Computed values

With PBEsol+D3(BJ), we obtain for rutile GeO2 (P42/mnm) (at 9 GPa) a lowest zone-center optical phonon frequency (negative if imaginary) of 112.2 1/cm.